DFT results

We ran r2SCAN on La4Pd12Cu [Im-3m] and found that its Cu 3d orbital occupancy per atom is 9.7 and its copper 3d band centre (filled states only, Fermi level at zero) is -2.49 eV.
When orthorhombic ZrCrB₄ [#65] is calculated with r2SCAN, the Zr 4d orbital occupancy per atom is 2.9, the zirconium 4d band centre (filled states only, Fermi level at zero) is -4.11 eV, the Cr 3d orbital occupancy per atom is 5.1, the chromium 3d band centre (filled states only, Fermi level at zero) is -2.95 eV, the B 2p orbital occupancy per atom is 2.5 and the boron 2p band centre (filled states only, Fermi level at zero) is -5.38 eV.
We ran r2SCAN on tetragonal Ti₅Pd₄Pt [#123] and found that its Ti 3d orbital occupancy per atom is 2.8, its titanium 3d band centre (filled states only, Fermi level at zero) is -1.87 eV, its Pd 4d orbital occupancy per atom is 9.2, its palladium 4d band centre (filled states only, Fermi level at zero) is -3.83 eV, its Pt 5d orbital occupancy per atom is 8.9 and its platinum 5d band centre (filled states only, Fermi level at zero) is -4.26 eV.
When hexagonal TiMn₆Ge₆ [#191] is calculated with r2SCAN, the Ti 3d orbital occupancy per atom is 3.0, the titanium 3d band centre (filled states only, Fermi level at zero) is -1.74 eV, the Mn 3d orbital occupancy per atom is 5.9, the manganese 3d band centre (filled states only, Fermi level at zero) is -2.22 eV, the Ge 4s orbital occupancy per atom is 1.5 and the germanium 4s band centre (filled states only, Fermi level at zero) is -9.09 eV.